NaLiTiF6 (P312) by HSE06 (remark: doubtful: it includes the strain energy of another functional's geometry) -> energy of mixing ΔE_mix (reference states: Li2TiF6 and Na2TiF6, both in space group P-31m) 17.09 meV per atom